DFT results

Calculations on Ti5SnIn2O2 [I4/mmm] with r²SCAN yield a density of 6.420 g/cm³, a mean distance to the nearest neighbour of 2.284 Å, a lattice constant a of 5.802 Å, a lattice constant c of 9.522 Å, a mean distance from Ti to its 2 nearest neighbours of 2.067 Å and a mean distance from Sn to its 2 nearest neighbours of 2.819 Å.